Calculated properties

At the HSE level, Si on Al's site next to a vacancy of Al in wurtzite AlN (P63mc) (charge 0, spin 1, about C1 symmetry, nucleus: Al with 4 N at 1.87 to 1.89 Å, 1.89 Å from the atom with the most spin) (remark: the isotropic part lacks core polarization) shows a smallest-magnitude principal value of the ²⁷Al hyperfine tensor of -11.1 MHz, an aluminum-27 A-tensor principal value ranked second by magnitude of -13.1 MHz and a principal ²⁷Al hyperfine coupling of largest magnitude of -13.4 MHz.
According to HSE, an interstitial zirconium atom in sinoite (disilicon dinitride oxide) (at the energy minimum of the migration path) (remark: not checked against measurements) has a relaxation volume in charge state +2 with the Fermi level at the valence band maximum of 0.6 Å3 and an Ω_rel for q = +2 with EF at the conduction-band minimum of 19.2 Å3.
According to harmonic transition-state theory on rev-vdW-DF2, the reaction Cu(P(CH3)3)(acac)* → Cu(P(CH3)3)* + acac* on Al-terminated θ-CuAl2(001) precovered with 10.9 Al per nm² (1.83 nm² cell, acac: acetylacetonate) (remark: this method missed its lab check on clean surfaces' barriers; the surface itself rearranges; an adsorbed state may be short-lived; it may split as it lands; the saddle has no imaginary mode on a rigid slab; an earlier saddle may be higher) has a log10 of the forward rate coefficient in s⁻¹ at 200 °C of 12.3, a log10 of the forward rate coefficient in s⁻¹ at 300 °C of 12.3 and a log10 of the forward rate coefficient in s⁻¹ at 400 °C of 12.3.
At the collision-limit rate theory on r²SCAN-D4//ωB97X-D3(BJ) level, the gas-phase oxidative addition CoCp(CO) + HBr → CoHCpBr(CO) (remark: the same calculation in ωB97M-V missed its lab check on rates; no saddle was found, and the real rate may be far lower; a species has a lower, rearranged form; needs a change of spin, so may be far slower; another path, which needs no crossing of spins, may set the rate; may be far slower at low pressure) shows a decadic logarithm of an upper limit on the high-pressure rate constant k∞ (cm³ molecule⁻¹ s⁻¹) on the singlet potential energy surface at 100 °C of -9.5, a decadic logarithm of an upper limit on the high-pressure rate constant k∞ (cm³ molecule⁻¹ s⁻¹) on the singlet potential energy surface at 200 °C of -9.5, a decadic logarithm of an upper limit on the high-pressure rate constant k∞ (cm³ molecule⁻¹ s⁻¹) on the singlet potential energy surface at 300 °C of -9.4 and a decadic logarithm of an upper limit on the high-pressure rate constant k∞ (cm³ molecule⁻¹ s⁻¹) on the singlet potential energy surface at 400 °C of -9.4.
According to HSE06-D3//r²SCAN+rVV10, trisilylamine adsorbed on hydroxylated monoclinic HfO2(001), with 7.6 bridging OH per nm² (intact molecule, surface coverage 0.95 nm^-2) (remark: not checked against measurements) has an adsorption energy, negative when adsorption is favourable of -1.28 eV.
According to HSE06 on r²SCAN geometries, an O atom (bonded to 1 In, 1 Ga and 2 Zn; 3.55 Å from the defect) at interstitial H (charge -1; as a hydroxyl; nearest metals Ga at 2.4 Å, Zn at 2.5 Å, In at 2.6 Å, Zn at 2.8 Å and Zn at 2.8 Å) in non-crystalline In–Ga–Zn oxide with [In]:[Ga]:[Zn] = 1:3:2 (remark: such values missed their lab check; a learned potential made the glass; metals trap two of the electrons, and in HSE06 such forms are almost never as stable as charge +1) has a ¹⁷O quadrupolar coupling constant C_Q of -2.53 MHz.
At the harmonic transition-state theory on r²SCAN+rVV10//rev-vdW-DF2 level, the reaction Rh(C2H4)2(acac)* + O* → Rh(CH3C(O)CHC(CH2)O)(C2H4)2* + OH* on Rh(100) (acac: acetylacetonate) (remark: the same calculation in rev-vdW-DF2 missed its lab check on barriers) shows a 200 °C forward rate constant per site at unit coverages, log10(k/s⁻¹) of 3.2, a 300 °C forward rate constant per site at unit coverages, log10(k/s⁻¹) of 4.8, a 400 °C forward rate constant per site at unit coverages, log10(k/s⁻¹) of 5.9 and a log10 of the site-normalized backward rate constant in s⁻¹ at unit coverages, 300 °C of -1.4.
At the r²SCAN+rVV10 level, fluorinated anatase TiO2(001), with 4.7 terminal F per nm², after replacing 4.7 O per nm² by 2 F each (1.28 nm² cell) (remark: a rebuilt layer, which a real surface needn't reach; from a provisional projection) shows an average ICOHP of the F-Ti bonds for added F coordinated to 2 Ti of -3.37 eV and a mean fluorine–titanium bond order (ICOBI) for added fluorine bound to 2 Ti of 0.39.
According to GGA-PBEsol, diffusion of zinc-site copper via zinc vacancies in zincblende zinc sulfide (path: the lowest for long-range travel, charge -2) (remark: not checked against measurements) has an Em of 1.16 eV, a pressure derivative of the migration barrier, dE_m/dP of -4.5 Å3, a minimum ∂Em/∂ε_biax over orientations, (001) plane, tensile strain positive of -24 meV/%, a dE_m/dε for in-plane biaxial strain, (001) plane (ε > 0 in tension, max. over orientations) of 99 meV/%, a min. dE_m/dε over orientations (uniaxial stress ∥ [110], tensile ε > 0) of -21 meV/% and a max. dE_m/dε over orientations (uniaxial stress ∥ [110], tensile ε > 0) of 82 meV/%.
At the DD-PBE0 on HSE06 geometries level, a substitutional gallium impurity at the indium site complexed with a substitutional molybdenum impurity at the indium site in c-indium oxide (charge +1, spin 1, on the In site with 6 O at a mean 2.18 Å and the In site with 6 O at a mean 2.19 Å, about C1 symmetry, nucleus: In with 6 O at 2.11 to 2.28 Å, 3.38 Å from the atom with the most spin) shows a NQCC of ¹¹⁵In of -93.4 MHz and a net spin within the atom's Voronoi cell of 0.006 electrons.
At the DD-r²SCAN level, a vacancy of As next to interstitial H in zinc-blende GaAs (F-43m) (net spin 1 μB at charge -1 and 0 μB at charge -2) (remark: one charge is never the lowest (negative U); the same atoms are lower as another defect; from an extrapolated curve; such values missed their lab check) shows a Franck–Condon shift dFC in charge state -1, from the geometry of charge state -2 of 0.47 eV.
According to r²SCAN+rVV10, perovskite SrHfO3 with 1 Zn substituting for Hf and 1 O vacancy per 8 formula units (minimum-energy configuration among those examined, symmetry P1, at zero applied stress) (remark: not checked against measurements) has an oxygen character of the valence-band-edge states of 0.74, a zinc character of the valence-band-edge states of 0.22, a proportion of the conduction band edge derived from oxygen states of 0.33, a proportion of the conduction band edge derived from hafnium states of 0.31, a proportion of the conduction band edge derived from strontium states of 0.22 and a proportion of the conduction band edge derived from zinc states of 0.14.
At the ωB97M-V/C-PCM//B3LYP-D4 level, Si-N cleavage by F⁻(aq) + NH4⁺(aq) in Si(OH)3-NH2 (SiN cluster model) (associative route in 1 M pre-associated etchant with 3 extra explicit solvent waters, an alternative to the lowest-lying route located) (remark: this method missed its lab check; ωB97M-V's Si-N barriers are far below those from measured etch rates) shows a free energy of activation ΔG_act (25 °C, max. rise from reactants or any prior minimum) of 40.8 kJ mol⁻¹.
At the RPBE level, a single Cr adatom on bare TaC(100) (remark: the same calculation in r2SCAN+rVV10 missed its lab check on metal adatoms) shows an adsorption energy referenced to the isolated gas-phase atom (negative if bound) of -1.595 eV.
According to optB88-vdW//rev-vdW-DF2, the reaction Rh(CH2CHCH2)(CO)2* → Rh(CH2CHCH2)(CO)* + CO* on Al/Rh-terminated RhAl(110) precovered with 2.0 CH2CHCH2 per nm² (1.01 nm² cell) (remark: the same calculation in rev-vdW-DF2 missed its lab check on clean surfaces' barriers) has an ETS − EIS, with the adsorbed reactant as initial state of 0.28 eV, an apparent activation energy relative to the gas-phase reactant of -2.51 eV and a coverage-induced shift of the transition-state energy from its clean-surface value, both relative to the gas phase of 0.12 eV.
At the rev-vdW-DF2 level, CH3CCCHCCHCH on Co/Si-terminated CoSi2(110) (remark: this method missed its lab check) shows a formation energy ΔEf with respect to gaseous CH4 and H2 of 7.01 eV.
At the BEEF-vdW on rescaled rev-vdW-DF2 geometries level, H substituting for one Mo atom 0.7 Å beneath the stepped Mo(321) surface (H displaced to one side of the vacant site, energy includes forming the vacancy) (remark: the same calculation in rev-vdW-DF2 missed its lab check on pure metals; metastable, as the impurity lies lower away from the site) shows an E_sub(H_Mo), references ½ H2 gas and solid Mo of 0.89 eV and a seg. energy (ref. like site at depth 4.0 Å, negative favors this site) of -1.83 eV.
At the ωB97M-V/SMD//B3LYP-D4 level, the breaking of the silicon-silicon bond in SiH(SiH3)2-SiH3 (a molecular model of silicon) by the F⁻ ion in water (associative pathway, 3 additional explicit waters, etchant concentration 1 mol/L) (remark: this method missed its lab check) shows an in vacuo electronic energy contribution to the free energy of activation at 25 °C of -26.5 kJ mol⁻¹, a continuum solvation contribution to the Gibbs energy of activation at 25 °C of 85.6 kJ mol⁻¹, a ΔZPE‡ at 25 °C of -5.1 kJ mol⁻¹, a thermal enthalpy contribution to ΔG‡ at 25 °C of -1.5 kJ mol⁻¹ and a −TΔS‡ at 25 °C of 57.2 kJ mol⁻¹.
According to r²SCAN+rVV10, a single Ni atom adsorbed at the B step edge (triangular microfacet) of Pt(111) (remark: the slab's magnetism may be an artefact) has an E(step foot) − E(terrace) of -0.628 eV.
At the r²SCAN level, interstitial As at the Lomer edge dislocation in silicon (Fd-3m, cubic) (Burgers vector 1/2⟨110⟩, line along ⟨110⟩, glide plane (001), core structure: 5/7 ring, one defect per 15.4 Å of line) (remark: not checked against measurements; the crystal between the cell's cores is strongly sheared) shows a charge transition level ε(+3/0) in the bulk, relative to the VBM of 0.16 eV and a charge transition level ε(0/-1) in the bulk, relative to the VBM of 0.51 eV.
According to HISS, a substitutional rhenium impurity at the magnesium site in B1 magnesium oxide (spin magnetic moments of 3 and 2 μB in charge states +2 and +1, respectively) (remark: such values missed their lab check) has a Franck–Condon shift dFC in charge state +2, from the geometry of charge state +1 of 1.29 eV, a Huang–Rhys factor in charge state +2, starting from the geometry of charge state +1 of 15, an effective mode energy in charge state +2, one-dimensional +2/+1 configuration coordinate of 81 meV, a Franck–Condon shift dFC in charge state +1, from the geometry of charge state +2 of 1.28 eV, a Huang–Rhys factor in charge state +1, starting from the geometry of charge state +2 of 16 and an effective mode energy in charge state +1, one-dimensional +2/+1 configuration coordinate of 79 meV.
According to RPBE, a supported Mg_4 cluster on bare ZrN(100) (without surface reaction) (remark: the same calculation in r2SCAN+rVV10 missed its lab check; the program warned about an electronic state) has a heaped or upright minus flat-lying energy difference of 1.03 eV.
At the RPBE on rescaled r²SCAN geometries level, Br trapped at a vacancy of Ni in Ni2Al3 (P-3m1, trigonal) (bromine with 7 Al in its first coordination shell) (remark: not checked against measurements; the lowest interstitial has a host atom off its site, which may take a high barrier to reach) shows a binding energy Eb between the vacancy and the Br interstitial (zero-point vibrations omitted, positive if binding is favourable) of 1.31 eV and an energy released when the vacancy captures an interstitial Br atom (positive if exothermic, with r²SCAN zero-point correction) of 1.31 eV.
At the r²SCAN level, interstitial H near the Al2O3/In-terminated InP(001) interface (0.7 Å into the amorphous Al2O3 from interface 2, the lower cation-terminated (001) face of InP against Al2O3, bonded to 1 O at charge +1, bonded to 1 In at charge -1) (remark: one site in one model; one charge is only metastable; includes a wider rearrangement of the stack; its depth differs with its charge; the same calculation in HSE06 missed its lab check) shows an E(+1/-1) − EV, with EV of InP of 1.42 eV.
At the HSE06 ΔSCF on r²SCAN geometries level, the metal atom (of those within 4 Å) whose 1s level changes most at interstitial H (charge +1) in non-crystalline In–Ga–Zn oxide with [In]:[Ga]:[Zn] = 5:1:3 (remark: not checked against measurements; a learned potential made the glass; without the cell's charged background, about 0.2 eV higher per unit of positive charge; some sites aren't minima in HSE06; some sites include a lasting rearrangement of the glass) shows a lowest Zn 2p binding energy shift among 8 Zn sites with respect to the Zn average in the defect-free film of -0.20 eV and a Zn 2p BE shift vs. the defect-free film's Zn mean (highest of 8 sites occupied by Zn) of 0.28 eV.
According to r²SCAN, Zn on Ga's site next to interstitial Li in beta-Ga2O3 (C2/m) (in its lowest form at each charge) (remark: one charge would lose its carrier to a band; not checked against measurements) has a (+/2+) CTL above the VBM of -0.41 eV, a dε(+2/+1)/dP, referenced to the VBM of -21 meV/GPa and a d[EC − ε(+2/+1)]/dP of 66 meV/GPa.
At the DD-PBE0 on HSE06 geometries level, a substitutional gallium impurity at the silicon site complexed with an interstitial hydrogen atom in 4H-silicon carbide (P63mc, hexagonal) (4H polytype, charge -1, spin 1/2, on the quasi-cubic site of Si, about Cs symmetry, nucleus: Ga with 4 C at 1.99 to 2.01 Å, part of the defect, 2.42 Å from the atom with the most spin) (remark: this charge is never the stable one) shows a ⁶⁹Ga quadrupole coupling constant of -3.55 MHz and a net spin within the atom's Voronoi cell of 0.009 electrons.
According to r²SCAN, a Si dangling bond (backed by three Si) with added NH2 near the interface of nitrided SiO2 on Si(001) (at a depth of 1.4 Å in the Si from interface 1) (remark: one site in one model; shallow levels aren't counted; a lower structure may be missing; its depth differs with its charge) has a charge state stable for all Fermi levels in the Si band gap of 0.00 e.
At the PBEsol on HSE06 geometries level, a substitutional aluminum impurity at the lanthanum site complexed with a substitutional aluminum impurity at the lanthanum site in hexagonal lanthanum oxide (P-3m1, trigonal) (charge +1, spin 1/2, about C1 symmetry, nucleus: La with 7 O at 2.31 to 2.75 Å, 2.75 Å from the atom with the most spin) shows a net spin within the atom's Voronoi cell of 0.007 electrons.
At the r²SCAN+rVV10 level, a substrate-free ZrO2 film with a thickness of 2 cation layers, cut parallel to the (010) plane of the polar Pca21 crystal (polarization along c, fluorine substituted for oxygen 2:1 on both surfaces, 2 O replaced per surface per 27 Å² cell) (remark: not checked against measurements; it may have no barrier to the lower form; only metastable) shows a diagonal component of the surface stress tensor along the 5.08 Å cell edge (tension positive) of -0.63 N/m, a surface stress τ transverse to the 5.08 Å unit-cell edge (τ > 0 tensile) of 0.12 N/m and an abs. shear surface stress (along the 5.08 Å cell axis) of 0.00 N/m.
According to ωB97M-V/SMD//B3LYP-D4, the cleavage of the Ge–Ge bond in the Ge cluster model Ge(OH)2F-GeH3 by aqueous OH⁻ (associative pathway, 3 additional explicit waters, etchant concentration 1 mol/L) (remark: this method missed its lab check) has an electronic complexation energy (reactant complex minus separated reactants) of -73.1 kJ mol⁻¹, a relative electronic energy of TS1 (Ge–O formation and 2 H transfers, separated reactants taken as zero) of -46.3 kJ mol⁻¹, an electronic energy of intermediate 1 (adduct) referenced to the infinitely separated reactants of -96.2 kJ mol⁻¹, an electronic energy of the second transition state (Ge–Ge bond breaking) with respect to the isolated reactants of -0.6 kJ mol⁻¹, an electronic energy change from the isolated reactants to the second intermediate (bond cleaved, center bearing a new group) of -5.5 kJ mol⁻¹ and a relative electronic energy of TS3 (Ge–O bond forming, separated reactants = 0) of -1.4 kJ mol⁻¹.
According to PBEsol ΔSCF on r²SCAN+rVV10 geometries, a C atom (in C4H9S; bonded to 2 H and 2 C; one of 2 alike) of reacted BuSH (split into C4H9S (on Si) and H (on Si)) on clean NiSi(010) slab (Miller indices referred to the Pnma cell with b shortest) (θ = 0.89 nm⁻²) (remark: its lab check passed, but had no case like this; the thin slab distorts; the surface is metastable, as it has a lower form; other products may be lower; the hole is probably overscreened in this small cell) has a binding energy of the C 1s photoemission line (zero at the Fermi level, calibrated using one measured line) of 284.99 eV.